[r2SCAN+U+rVV10] BaVHO2 in P4/mmm: largest local moment = 1.42 μB, magnetization = 0.00 T, energy advantage of parallel spin alignment over the best alternative arrangement = -141 meV per magnetic atom
[r²SCAN] Ba2PuPoO6 in C2/m: heat of formation = -2.6 eV per atom